Simulation summary

With MACE-MPA-0 (machine-learned potential), we obtain for AuCs5O2Se [P4/mmm] (remark: without LO-TO splitting) a top optical phonon of 508 cm⁻¹.
Calculations on Mg3Y2Lu2Co2 [P2/m] with PBEsol yield a density of states within about 0.4 eV of the Fermi level of 0.887 states/eV per atom.
With PET-OMat-S (machine-learned potential), we obtain for NiTa7 [I4/mmm] a volume of 17.4 Å³ per atom.
Calculations on RbAuF4 [P4/mmm] with PBEsol yield a density of states within about 0.2 eV of the Fermi level of 0.155 states/eV per atom.
With SevenNet-l3i5 (machine-learned potential), we obtain for SrZnBiF [P4/nmm] (+1% biaxial strain in the (001) plane) an energy relative to the unstrained cell of 0.985 meV/atom and a mean in-plane stress, positive in tension of 0.642 GPa.
With HSE06, we obtain for CuGaMg2Se4 [I-4] (under 4 GPa) a calculated smallest direct gap of 2.523 eV and a median energy of the optical transitions of 6.991 eV.
Calculations on Zr4AuHgC2 [P-6m2] with PET-OMAD-S (machine-learned potential) yield a bulk modulus of 125 GPa.
With PBEsol, we obtain for AgFePt6 [I4/mmm] an energy of formation of -0.06 eV per atom.